Simulation summary

1. monolayer of WS2, one impact of a neutral 5 eV Cl atom, incident along the normal, on a line that passes 0.49 Å from S at the top and 1.42 Å from W 1.6 Å below the top, slab at 0 K: PBEsol molecular dynamics (remark: not checked against measurements; one trajectory, not a mean) outgoing kinetic energy of the scattered chlorine projectile 0.77 eV, ratio of outgoing to incoming kinetic energy for scattered chlorine 15.5 %